Simulation summary

When Ru (hexagonal, P63/mmc) is measured, the density is 12.1 g/cm³ (293 K). Ru (Fm-3m) was studied in DFT-LDA, where its density equals 12.73 g/cm³, its mean distance to the nearest neighbour equals 2.651 Å, its lattice constant a equals 3.750 Å and its mean distance from the Ru site to its 12 nearest neighbours equals 2.651 Å.